Computed values

Formula  System  Theory  Remark  Result
N on O's site in amorphous InGaZnO4  at an O site originally bonded to Ga at 1.88 Å, Zn at 2.06 Å, Ga at 2.15 Å, In at 2.18 Å  HSE06 (relaxed in HSE06)  a learned potential made the glass; not checked against measurements, and a related check on crystals missed; one site in one model; may include the glass's own relaxation  E_c − ε(0/-) 1.04 eV; ε(0/-) − E_v 1.38 eV
chlorine substituting for oxygen in amorphous indium gallium zinc oxide (In:Ga:Zn = 5:1:6)  O site, originally CN = 4 with r(O–Zn) = 1.91, 1.93, 1.94, 1.98 Å  DD-PBE0  a learned potential made the glass; not checked against measurements; one site in one model  E_c − ε(+/-) -0.25 eV